Computed values

wurtzite gallium nitride, N-on-Ga antisite, charge +1, spin 1/2, about C3v symmetry, nucleus: Ga with 4 N at 1.87 to 1.96 Å, 3.51 Å from the atom with the most spin, mean of 3 alike by DD-PBE0 on HSE06 geometries (remark: the isotropic part lacks core polarization) → isotropic hf interaction constant a of ⁶⁹Ga -26.4 MHz, anisotropic part (A∥ − a$_{iso}$)/2 of the ⁶⁹Ga hyperfine interaction -0.91 MHz
ZB gallium arsenide, Ga-on-As antisite, charge +1, spin 3/2, about Td symmetry, nucleus: Ga with 3 As at 2.44 Å and 1 Ga at 2.56 Å, 2.56 Å from the atom with the most spin, mean of 4 alike by HSE06 (remark: the ground state is unsure; the isotropic part lacks core polarization) → isotropic hf interaction constant a of ⁶⁹Ga 56.6 MHz, anisotropic part (A∥ − a$_{iso}$)/2 of the ⁶⁹Ga hyperfine interaction 21.5 MHz